Simulation summary

crystal	space group	case	functional	result
Y2ZrAs3(100) surface	I4/mmm	8.0 Å thick	LDA	work function 3.93 eV
La3ZnIn2(110) surface	P4/mmm	10.6 Å thick	WC	DOS near EF (about ±0.2 eV) 0.867 states/eV per atom